First-principles data

PBEsol gives Co4Sc5Si in P4/mmm (remark: without LO-TO splitting) a top zone-centre optical mode of 332 cm^-1.